First-principles data

Calculations on CuAl15Sn8O32 [P1] with DFT (r2SCAN) yield a density ρ of 4.10 g/cc, a decomposition energy ΔE_d (compound minus competing phases) of 145 meV atom⁻¹ and a cohesive energy per atom of 5.67 eV/atom. Calculations on Nb6Pd7 [R-3m] with DFT (r2SCAN) yield a formation energy per atom of -0.16 eV/atom. Calculations on monoclinic ZnBeSi2N4 [Pc, monoclinic] with DFT (r2SCAN) yield a density ρ of 4.16 g/cc, a decomposition energy ΔE_d (compound minus competing phases) of 30 meV atom⁻¹ and a cohesive energy per atom of 5.36 eV/atom. With DFT (r2SCAN), we obtain for orthorhombic K2NaFeO3 [Cmce, orthorhombic] a density ρ of 2.95 g/cc, a decomposition energy ΔE_d (compound minus competing phases) of 106 meV atom⁻¹ and a cohesive energy per atom of 3.84 eV/atom. With r²SCAN+U+rVV10, we obtain for Ca2NiO3Cl [P4/nmm] a barrier height for layer gliding of 13.56 meV/Å^2 and a barrier height for layer gliding (at the higher-barrier gap where there are two) of 13.56 meV/Å^2. With DFT (r2SCAN), we obtain for cubic Co25Ru4 [I-43m, cubic] a V/N of 11.3 Å^3/atom. With r²SCAN+rVV10, we obtain for trigonal Cd(OCN)2 [P-3m1, trigonal] a magnetic moment per atom of 0.00 μB/atom. Calculations on the (100) surface of Mg2FeIr5B2 [P4/mbm] with DFT (r2SCAN) yield a γ_surf of 2.38 J/m2. Calculations on monoclinic Ag2Al2SeS3 [C2, monoclinic] with r²SCAN+rVV10 yield a density ρ of 4.25 g/cc, a decomposition energy ΔE_d (compound minus competing phases) of 3 meV atom⁻¹ and a cohesive energy per atom of 4.07 eV/atom. With DFT (r2SCAN), we obtain for tetragonal lead hafnate (PbHfO3) [I4/m, tetragonal] a magnetic moment per atom of 0.00 μB/atom. With r²SCAN+rVV10, we obtain for the (310) surface of GeSi7 [P-43m] a γ_surf of 1.65 J/m2. With r²SCAN+rVV10, we obtain for stibnite (antimony trisulfide) a density ρ of 4.38 g/cc and a cohesive energy per atom of 3.25 eV/atom. In the lab, it shows a density of 4.63 g/cm³ (stibnite, calculated from X-ray cell) and a cohesive energy of 3.12 eV per atom (heats of formation). Calculations on Fe on Ge's site in Ge3N4 [P31c] with r²SCAN, against HSE06's band edges yield a depth of the donor charge transition level from the CBM of 3.04 eV, an E_A − E_V of 1.49 eV and a trap depth of the deepest defect level, relative to the nearest band edge of 1.49 eV. With DFT (r2SCAN), we obtain for monoclinic PrMnO4 [P21/c, monoclinic] (remark: 4f moments left out; the magnetic order is undecided) a magnetic moment per atom of 0.33 μB/atom. Calculations on tetragonal Zr4PdGa [I422, tetragonal] with DFT (r2SCAN) yield a K_0 of 120 GPa. Calculations on the (111) surface of NbNiAs [Pnma] (no spin) with r²SCAN+rVV10 yield a workfunction of 4.26 eV.